Calculated properties

Q: What does r2SCAN-L give for Pt2PdCr (P4/mmm, #123) (remark: doubtful: it includes the strain energy of another functional's geometry)?
A: The CrPt3–CrPd3 mixing energy (Pm-3m endmembers as reference) is -15.07 meV/atom.